Formula  Case  Theory  Remark  Energy change on moving a substitutional solute atom from bulk WSi₂ to the TiN fracture surface [eV]
Ti substituting for Si at the coincidence interface of tetragonal WSi2(110) with Ti-terminated TiN(111)  one solute atom per 0.71 nm², matched at 4:9 surface cells, rotated by 0.2°, TiN strained by 1.2% and 0.4%  r2SCAN  not checked against measurements; an idealized interface, with no sites tried inside the TiN; the conductor would break within itself first  0.87